| compound | case | functional | remark | result |
|---|---|---|---|---|
| pristine Ru(0001) | reaction [C4H9S]* + AlMe3 → Me* + [C4H9S]AlMe2 (AlMe3 = trimethylaluminium) at a full inhibitor layer of butanethiol (bound by BuSH → C4H9S* + ½ H2; 5.7 per nm²), surface cell area 1.57 nm² | r²SCAN+rVV10 | not checked against measurements; from a constrained structure, not a true saddle; the top may be a constrained point on the way into the layer | transition-state energy (relative to the separated reactants) 1.43 eV |
| SiO2 glass with six Si atoms per OH group (represented by Si36O75H6) | reaction Si-OH + HCl → Si-Cl + H2O of one molecule with one Si-OH bond, single reaction site chosen for low E_product, 1.62 Å bond, first shell of attacked Si: 4 O, of leaving O: 1 H and 1 Si, θ(Si–O–H) = 124° | r²SCAN+rVV10 | barely checked against measurements; the glass is a bond-switching model; probably about 0.2 eV too low, to judge by coupled cluster on molecules | transition-state energy (relative to the free gas and the empty glass) 0.77 eV; activation barrier (from the molecule's lowest state beside the bond) 1.06 eV |